First-principles data

compound & space group & case & method & lowest optical phonon at the zone centre (negative if imaginary) [cm⁻¹] \\
\hline
Sn$_{2}$SbI & P$\bar{6}$m2 & - & PET-OMAD-S (machine-learned potential) & 49.10 \\
AgCuCl$_{2}$ & P3m1 & constrained to the AgCuBr$_{2}$ lattice & GFN1-xTB (tight binding) & 54.33 \\
SmSI-type HfNCl & - & - & optB88-vdW & 105.1 \\
Heusler MnNi$_{2}$Ge & - & - & PET-OMat-S (machine-learned potential) & 138.2 \\